First-principles data

Within r2SCAN, α-quartz germania is found to have an effective hole mass mh* along the direction of largest mass of 13.73 m0 and an energy separation between the highest and second-highest valence bands at the VBM k-point of 0.15 eV.
Within r2SCAN, NbHSeS in P63mc is found to have an effective hole mass mh* along the direction of largest mass of 1.24 m0, an energy separation between the highest and second-highest valence bands at the VBM k-point of 0.52 eV, a minimum CB to CB+1 separation ΔE_min around the CBM of 0.36 eV, a smallest energy separation to the next band among states near the valence band maximum of 0.20 eV and an average in-plane hole effective mass (r2SCAN) of 0.79 m0.
Hf2CoIrBi2 in I-42d was studied in r2SCAN+rVV10, where its effective hole mass mh* along the direction of largest mass equals 0.56 m0, its energy separation between the highest and second-highest valence bands at the VBM k-point equals 0.12 eV, its minimum CB to CB+1 separation ΔE_min around the CBM equals 0.28 eV and its smallest energy separation to the next band among states near the valence band maximum equals 0.04 eV.
ZrSnO3 in R-3 was studied in r2SCAN, where its effective hole mass mh* along the direction of largest mass equals 0.89 m0, its DOS effective mass md* for holes equals 0.62 m0, its energy separation between the highest and second-highest valence bands at the VBM k-point equals 2.23 eV, its smallest energy separation to the next band among states near the valence band maximum equals 1.92 eV and its mean valence-band hole mass parallel to the layers equals 0.54 m0.
Within a calculation of effective masses (r2SCAN on HSE06+D3's structure, without spin-orbit coupling), Zn2SeBr2 in Cmc21 (remark: or more) is found to have an effective hole mass mh* along the direction of largest mass of 50 m0.
Ba2AlSbO6 in Fm-3m was studied in r2SCAN, where its effective hole mass mh* along the direction of largest mass equals 1.81 m0, its energy separation between the highest and second-highest valence bands at the VBM k-point equals 0.00 eV, its minimum CB to CB+1 separation ΔE_min around the CBM equals 3.45 eV and its smallest energy separation to the next band among states near the valence band maximum equals 0.00 eV.
Within r2SCAN+rVV10, CrTeI in I41md is found to have an effective hole mass mh* along the direction of largest mass of 1.20 m0, an energy separation between the highest and second-highest valence bands at the VBM k-point of 0.00 eV, a minimum CB to CB+1 separation ΔE_min around the CBM of 0.00 eV and a smallest energy separation to the next band among states near the valence band maximum of 0.00 eV.
Within r2SCAN+rVV10, chromium sesquisulfide (Cr2S3) in C2/m is found to have an effective hole mass mh* along the direction of largest mass of 0.96 m0, an energy separation between the highest and second-highest valence bands at the VBM k-point of 0.45 eV, a minimum CB to CB+1 separation ΔE_min around the CBM of 0.63 eV and a smallest energy separation to the next band among states near the valence band maximum of 0.03 eV.